First-principles data

With DFT (r2SCAN), we obtain for a dilute Si solute in AlNZr3 (Cmcm) (remark: it replaces Al; with a chemical potential of -1.34 eV for the replaced atom) a dissolution energy from the elemental solute of -2.22 eV. Calculations on a (1 1 1)-oriented surface of β-brass (CuZn) (Pm-3m) (terminated by a half layer of Cu over Zn) with DFT (r2SCAN) yield a mean in-plane tensile surface stress of 1.9 N/m. With DFT (r2SCAN), we obtain for Be2Ge2AsP3 (C2) a mean atomic volume of 18 Å³ per atom. Calculations on a Se-on-Cl substitution in tungsten(VI) dichloride dioxide (WO2Cl2) (Pmc21) with hybrid DFT (HSE06) (remark: further charges may be stable) yield an E(+3/+2) - E_VBM of 1.29 eV, an E_CBM - E(+3/+2) of 1.90 eV, an E(+2/+1) - E_VBM of 1.30 eV, an E_CBM - E(+2/+1) of 1.90 eV, an E(+1/0) - E_VBM of 2.21 eV and an E_CBM - E(+1/0) of 0.98 eV. With DFT (r2SCAN), we obtain for AgPt4Sr(1 0 0) (F-43m) (terminated by a half layer of Ag over 2 Pt) a γ_surf of 1.4 J/m2. With DFT (r2SCAN), we obtain for the (100) surface of ZnSe (Fm-3m) (ending in ZnSe over ZnSe) a surface relaxation Δz of the outer Zn atoms (relative to the slab center, outward positive) of -0.17 angstrom and a surface relaxation Δz of the outer Se atoms (relative to the slab center, outward positive) of 0.16 angstrom. Calculations on S2Sc3Si (Immm) with DFT (r2SCAN) yield a mean atomic volume of 19 Å³ per atom. Calculations on a missing S atom in Mg2S3Sr (P-3m1) (1b (0, 0, 0.5)) with r2SCAN with HSE06 band edges (remark: further charges may be stable) yield an E(+2/+1) - E_VBM of 2.36 eV, an E_CBM - E(+2/+1) of 1.18 eV, an E(+1/0) - E_VBM of 2.78 eV and an E_CBM - E(+1/0) of 0.75 eV.